threefold-coordinated Si atom with one dangling bond and three C neighbours, near the interface between SiO2 and 4H-SiC(11-20), 0.8 Å deep in the 4H-SiC, measured from interface 1
functional: HSE06
remark: one site in one model; this method failed its lab check
vertical +1-to-0 level measured from the valence band maximum of 4H-SiC: 2.46 eV
E_relax after vertical transition (+1 → 0): 0.88 eV
vertical 0-to-+1 level measured from the valence band maximum of 4H-SiC: 0.58 eV
E_relax after vertical transition (0 → +1): 0.99 eV
offset ΔQ of the potential energy minima in the configuration coordinate diagram, +1/0: 2.0 amu^½ Å